Simulation summary

Compound & Symmetry & System & Functional & Result \\
\hline
Mg3HgO4 & Cmmm & -2.25% biaxial strain in the (100) plane, other dimensions held & PET-OMAD-S (machine-learned potential) & strain energy 11.92 meV per atom; average in-plane normal stress (+ tensile, − compressive) -8.276 GPa \\
NbReSi$_4$ & C2/m & +1.6% (001) biaxial strain & PET-OMAD-S (machine-learned potential) & strain energy 8.573 meV per atom; average in-plane normal stress (+ tensile, − compressive) 6.143 GPa \\
ScGaO$_3$ & Cm & (010)-plane biaxial strain: -2.4%, cell clamped out of plane & DFT-PBE & strain energy 15.09 meV per atom; average in-plane normal stress (+ tensile, − compressive) -9.012 GPa \\
2H-Si$_{0.5}$Ge$_{0.5}$ & - & (0001)-plane biaxial strain: +3.6%, cell clamped out of plane & MACE-MPA-0 (machine-learned potential) & strain energy 30.30 meV per atom; average in-plane normal stress (+ tensile, − compressive) 5.612 GPa \\
ordered BaZr$_{0.5}$Ti$_{0.5}$O$_3$ & Fm$\bar{3}$m & -1.6% (110) biaxial strain & rigid-ion Morse (force field) & strain energy 7.498 meV per atom; average in-plane normal stress (+ tensile, − compressive) -5.606 GPa \\
cubic lithium bismuthide & - & +2.4% (001) biaxial strain & DFT-PBEsol & strain energy 2.053 meV per atom; average in-plane normal stress (+ tensile, − compressive) 0.863 GPa \\
ordered Sn$_{0.5}$Ge$_{0.25}$Si$_{0.25}$O$_2$ & C2 & -1.5% (001) biaxial strain & MACE-MPA-0+D3(BJ) (machine-learned potential) & strain energy 0.458 meV per atom; average in-plane normal stress (+ tensile, − compressive) -0.297 GPa \\
VNb$_5$N$_6$ & P$\bar{6}$m2 & +2% (11$\bar{2}$0) biaxial strain & PET-OMAD-S (machine-learned potential) & strain energy 14.54 meV per atom; average in-plane normal stress (+ tensile, − compressive) 11.39 GPa \\
BaPbZr$_2$O$_6$ & Pmm2 & -2% (001) biaxial strain & DFT-PBEsol & strain energy 10.10 meV per atom; average in-plane normal stress (+ tensile, − compressive) -5.219 GPa \\
CoAu$_2$Cu & C2/m & under +6.75% shear between [100] and [010] & PET-OMat-S (machine-learned potential) & strain energy 8.164 meV per atom; shear stress σ$_s$ 2.598 GPa \\
In$_4$O$_4$SeS & P$\bar{6}$m2 & -1% (0001) biaxial strain & DFT (r2SCAN) & strain energy 2.209 meV per atom; average in-plane normal stress (+ tensile, − compressive) -2.157 GPa \\
Mo4SSeTe6 & P3m1 & -0.8% biaxial strain in the (0001) plane & DFT (LDA) & strain energy 1.901 meV per atom; average in-plane normal stress (+ tensile, − compressive) -1.552 GPa \\